AgPd3Sn in R3m by GGA-PBE -> θD^el 186.6 K
HfPdSi2 in Pmma by SevenNet-l3i5 (machine-learned potential) -> lowest zone-centre optic mode frequency (negative when imaginary) 59.49 cm-1